According to HSE06, orthorhombic Hf$_6$Co$_4$Cu$_5$Au (Amm2) (-0.8% uniaxial strain along [001]) has a volume of 16 Å³/atom.

According to r2SCAN+D3(BJ), C2H8MgN2O4Se2 (P21/c) (at 8 GPa) has a mean electron effective mass of 1.10 m_e.

At the N12 level, orthorhombic Fe$_2$PdNi$_5$ (Pbam) (-0.5% biaxial strain in the (001) plane) shows a net magnetic moment of 1.1 μB/atom.

According to PBEsol, La2Co4InGa3 (P-4m2) (+1% uniaxial strain along [001]) has a computed band gap of 0.0 eV.

At the MACE-MPA-0 (machine-learned potential) level, MgRh4CoGa2 (P4/mmm) (+3.6% shear strain between [001] and [110]) shows an energy relative to the unstrained cell of 5.717 meV/atom and a shear stress of 3.647 GPa.

At the rev-vdW-DF2 level, monoclinic ZrMo$_2$O$_8$ (C2/m) (+1.6% uniaxial strain along [001]) shows a computed band gap of 3.0 eV.

According to r2SCAN, cubic NbMo (Pm-3m) has a formation energy of -0.1 eV/atom.

According to MACE-MPA-0 (machine-learned potential), tetragonal Zr$_2$FeNi$_9$ (P4/mmm) has a lowest optical phonon at the zone centre (negative if imaginary) of 97.74 cm⁻¹.

According to PET-OMAD-S (machine-learned potential), rhombohedral ZnGeSb$_2$ (R3m) has a volume of 28 Å³/atom.

At the PET-OMAD-S+D3(BJ) (machine-learned potential) level, C10H18Br2N4S2Sn (P-1) (remark: without LO-TO splitting) shows a highest zone-center phonon frequency of 3194 cm-1.

According to HSE06, rhombohedral Cu$_3$AgAl$_3$ (R3) (remark: doubtful: it includes the strain energy of another functional's geometry) has an energy relative to the P1 order with 50% unlike pairs of 9.454 meV/atom.

According to SOGGA, monoclinic Mn$_2$TiS$_4$ (Cm) (+1.6% biaxial strain in the (001) plane) has a density of states within about 0.2 eV of the Fermi level of 0.628 states/eV per atom, a spin polarisation near the Fermi level of -1.13 % and a largest spin moment on one atom of 4.041 μB.

According to HSE06, VCrGaC (P63mc) has a density of states within about 0.4 eV of the Fermi level of 0.415 states/eV per atom.

According to r2SCAN, orthorhombic Ta$_4$VMo (Amm2) has a density of 14.28 g/cm³, a mean distance to the nearest neighbour of 2.725 Å, a lattice constant a of 4.600 Å, a lattice constant b of 3.226 Å, a lattice constant c of 13.65 Å and a mean distance from the V site to its 8 nearest neighbours of 2.766 Å.

At the r2SCAN+D3(BJ) level, triclinic C$_6$H$_{12}$N$_2$O$_8$ (P-1) (at 6 GPa) (remark: doubtful) shows a mean electron effective mass of 2.69 m_e.

According to MACE-MPA-0 (machine-learned potential), orthorhombic MgSc$_3$O (Cmmm) has a volume of 19 Å³/atom.

According to mBEEF, rhombohedral BaSr$_2$Sc$_4$O$_9$ (R-3m) has a mean electron effective mass of 0.78 m_e.

According to GW (G0W0 from r2SCAN), rhombohedral SrAl$_2$ZrO$_6$ (R32) (on the lattice of BaAl2ZrO6) has a computed band gap of 5.3 eV.

At the DD-r2SCANH+SOC level, tetragonal Hg$_2$Cd$_5$S$_7$ (I-4m2) (on the lattice of Hg2Zn5S7) shows a computed band gap of 2.0 eV.

According to r2SCAN+D3(BJ), triclinic AsF$_4$ (P1) has a longest distance from As to its first shell of neighbours of 1.955 Å.

According to HSE06, monoclinic LiCuGa$_2$Se$_2$S$_2$ (C2) has a computed smallest direct gap of 2.578 eV and a hole mass (harmonic mean over directions) of 0.500 m_e.

At the AM05 level, CaGa (Pnma) (remark: doubtful: it includes the strain energy of another functional's geometry) shows a formation energy of -0.4 eV/atom.

At the PBEsol level, orthorhombic Ba$_3$SnTe$_4$ (Pmm2) shows a hole mass (harmonic mean over directions) of 0.459 m_e, a shear modulus (Hill average) of 15.33 GPa, a Young's modulus (Hill average) of 39.51 GPa, a Poisson's ratio (Hill average) of 0.289 and a longitudinal speed of sound in a polycrystal of 3.089 km/s.

At the EAM (force field) level, hexagonal PtAg$_5$ (P-62m) shows a shear modulus (Hill average) of 38.57 GPa, a Young's modulus (Hill average) of 104.6 GPa, an elastic constant C11 of 182.4 GPa, an elastic constant C12 of 104.2 GPa, an elastic constant C13 of 77.13 GPa and an elastic constant C33 of 210.0 GPa.